Computed values

With r2SCAN+rVV10, we obtain for La2SnSe (space group I41/amd, no. 141) a magnetic moment per atom of 0.0 μB/atom.
With r2SCAN, we obtain for a neutral silicon monovacancy in HoGeSi (space group Cmcm, no. 63) (Si-rich) a defect formation enthalpy ΔH_f of 1.4 eV.